Simulation summary

Compound & Symmetry & Theory & Mass density [g/cm^3] & ΔE vs. competing phases [meV atom⁻¹] & Cohesive energy of the solid [eV atom⁻¹] & D(E$_{F}$) [per eV per atom] \\
\hline
HfIrZn & Cmcm & r2SCAN meta-GGA & 14.48 & -92 & 5.83 & 0.33 \\